Computed values

r²SCAN+rVV10 gives a (110)-oriented ScIrTe surface (Pnma) a work function φ of 3.99 eV.